Cu2GdI5 (#15); the learned potential PET-OMATPES, at its own relaxed structure and not DFT's; volume, as a learned potential alone relaxes it 35.05 Å³ per atom; formation energy, as a learned potential alone relaxes it -0.905 eV per atom; energy above rivals, as a learned potential alone relaxes it 39 meV per atom
Al2LiNi2Si (#164); the learned potential PET-OMATPES, at its own relaxed structure and not DFT's; volume, as a learned potential alone relaxes it 11.68 Å³ per atom; formation energy, as a learned potential alone relaxes it -0.434 eV per atom; energy above rivals, as a learned potential alone relaxes it 96 meV per atom
MgThF6 (Fm-3m); the learned potential PET-MAD, at its own relaxed structure and not DFT's; volume, as a learned potential alone relaxes it 18.79 Å³ per atom; formation energy, as a learned potential alone relaxes it -4.168 eV per atom; energy above rivals, as a learned potential alone relaxes it 75 meV per atom
F4Mn2O2Ti (#102); a learned potential, which relaxed it where DFT didn't; volume, as a learned potential alone relaxes it 12.12 Å³ per atom; formation energy, as a learned potential alone relaxes it -3.029 eV per atom; energy above rivals, as a learned potential alone relaxes it 52 meV per atom
Br2S (#81); a learned potential, which relaxed it where DFT didn't; volume, as a learned potential alone relaxes it 35.24 Å³ per atom; formation energy, as a learned potential alone relaxes it 0.066 eV per atom; energy above rivals, as a learned potential alone relaxes it 89 meV per atom
ScZrSnF9 (P3m1); the learned potential PET-MAD, at its own relaxed structure and not DFT's; volume, as a learned potential alone relaxes it 19.65 Å³ per atom; formation energy, as a learned potential alone relaxes it -3.657 eV per atom; energy above rivals, as a learned potential alone relaxes it 66 meV per atom
CaCrLiO4 (#74); a learned potential, which relaxed it where DFT didn't; volume, as a learned potential alone relaxes it 11.96 Å³ per atom; formation energy, as a learned potential alone relaxes it -2.366 eV per atom; energy above rivals, as a learned potential alone relaxes it 108 meV per atom
Bi4Cs4Pd (#121); a learned potential, which relaxed it where DFT didn't; volume, as a learned potential alone relaxes it 47.76 Å³ per atom; formation energy, as a learned potential alone relaxes it -0.230 eV per atom; energy above rivals, as a learned potential alone relaxes it 253 meV per atom
AsMnZr (#129); a learned potential, which relaxed it where DFT didn't; volume, as a learned potential alone relaxes it 16.00 Å³ per atom; formation energy, as a learned potential alone relaxes it -0.858 eV per atom; energy above rivals, as a learned potential alone relaxes it 9 meV per atom
BReSi (#63); a learned potential, which relaxed it where DFT didn't; volume, as a learned potential alone relaxes it 12.24 Å³ per atom; formation energy, as a learned potential alone relaxes it -0.160 eV per atom; energy above rivals, as a learned potential alone relaxes it 218 meV per atom
NiTlBi (I4/mmm); the learned potential PET-OMATPES, at its own relaxed structure and not DFT's; volume, as a learned potential alone relaxes it 24.52 Å³ per atom; formation energy, as a learned potential alone relaxes it 0.121 eV per atom; energy above rivals, as a learned potential alone relaxes it 142 meV per atom
PtRbTl3 (#194); the learned potential PET-MAD, at its own relaxed structure and not DFT's; volume, as a learned potential alone relaxes it 30.51 Å³ per atom; formation energy, as a learned potential alone relaxes it -0.183 eV per atom; energy above rivals, as a learned potential alone relaxes it 39 meV per atom
GdO3H4Cl (C2/m); a learned potential, which relaxed it where DFT didn't; volume, as a learned potential alone relaxes it 11.40 Å³ per atom; formation energy, as a learned potential alone relaxes it -1.887 eV per atom; energy above rivals, as a learned potential alone relaxes it 43 meV per atom
C3Ni2S6Ta6 (#164); a learned potential, which relaxed it where DFT didn't; volume, as a learned potential alone relaxes it 13.83 Å³ per atom; formation energy, as a learned potential alone relaxes it -0.844 eV per atom; energy above rivals, as a learned potential alone relaxes it 107 meV per atom
CoK2Sb2 (#65); the learned potential PET-OMATPES, at its own relaxed structure and not DFT's; volume, as a learned potential alone relaxes it 30.98 Å³ per atom; formation energy, as a learned potential alone relaxes it -0.286 eV per atom; energy above rivals, as a learned potential alone relaxes it 203 meV per atom
Cs2F4NNb (#99); the learned potential PET-MAD, at its own relaxed structure and not DFT's; volume, as a learned potential alone relaxes it 23.00 Å³ per atom; formation energy, as a learned potential alone relaxes it -2.769 eV per atom; energy above rivals, as a learned potential alone relaxes it 3 meV per atom